Formula	System	Method	Remark	⁷¹Ga QCC (C_Q) [MHz]	ηQ
low-density a-InGaZnO4 (ρ = 5.24 g/cm³)	Ga atom (bonded to 4 O; 3.50 Å from the defect) at an O vacancy (charge +2; the missing O was bonded to 1 In and 2 Ga; nearest metals Ga at 1.9 Å, Ga at 2.2 Å, In at 2.7 Å, Ga at 3.2 Å and Zn at 3.5 Å)	r²SCAN	such values missed their lab check; a learned potential made the glass; the sign means little, as η is near 1	-26.2	0.94